1. trigonal BaMgO2 [P3_121]: PBEsol K_0 86 GPa